With r2SCAN+rVV10, we obtain for the reaction N-H* + MoO2Cl2 → N-MoO2Cl* + HCl at a full inhibitor layer of benzenethiol (bound by PhSH + NH2* → C6H5S* + NH3; 3.4 per nm²), less one molecule per cell, on amorphous Si3N4 with surface densities of 4.3 NH2 and 4.3 NH per nm² (in-plane cell area 1.16 nm²) (remark: one patch of a glass that a learned potential made; the slab has a lower form) a reacting Mo-N distance at the transition state of 1.98 Å, a reacting N-H distance at the transition state of 1.26 Å, a reacting Mo-Cl distance at the transition state of 3.61 Å and a reacting H-Cl distance at the transition state of 1.60 Å.